Computed values

crystal & symmetry & theory & remark & mixing energy relative to SnGe$_4$Se$_3$Te$_2$ and SnGe$_4$S$_3$Te$_2$ in the I4mm structure [meV/atom] \\
\hline
Sn2Ge8SeS5Te4 & Amm2 & LDA & doubtful: it includes the strain energy of another functional's geometry & -0.305 \\